Computed values

When SiI2OCH(CH2N(CH3)2)(CH3) adsorbed on Ni/Si-terminated NiSi(111) precovered with 10.4 O per nm² (slab area 1.54 × 10⁻¹⁴ cm² per cell) is calculated with rev-vdW-DF2 (remark: the surface itself rearranges; the layer rearranges into a lower form than its reference; an adsorbed state may be short-lived; may include a further rebuilding of the surface), the q_Bader(ads) is -0.06 e, the work function change upon adsorption, ΔΦ is -0.92 eV and the highest harmonic vibrational frequency of the adsorbate is 3095 1/cm. When cyclo[C(CHC)CH(O)CHCHCH] adsorbed on Rh(100) is calculated with rev-vdW-DF2, the q_Bader(ads) is -0.88 e, the ΔΦ upon adsorption (1 adsorbate per 1.16 nm²) is -0.85 eV and the highest harmonic vibrational frequency of the adsorbate is 3084 1/cm. We ran r2SCAN+rVV10 on MeOH adsorbed on hydroxylated tetragonal SrTiO3(001), SrO-ended, with 3.3 OH that bridge two Sr and 3.3 lattice OH per nm² (coverage 0.83 per nm², intact) (remark: the real surface's reconstruction is left out; the surface is metastable, as it has a lower form) and found that its total Bader charge summed over the adsorbate atoms, net of nuclear charge is -0.05 e and its adsorbate-induced shift of the vacuum level is -0.09 eV. When Ni(tmeda)Cl adsorbed on Al-terminated NiAl(100) (tmeda: tetramethylethylenediamine) is calculated with rev-vdW-DF2, the q_Bader(ads) is -1.95 e, the ΔΦ upon adsorption (1 adsorbate per 1.49 nm²) is -1.11 eV and the highest harmonic vibrational frequency of the adsorbate is 3067 1/cm.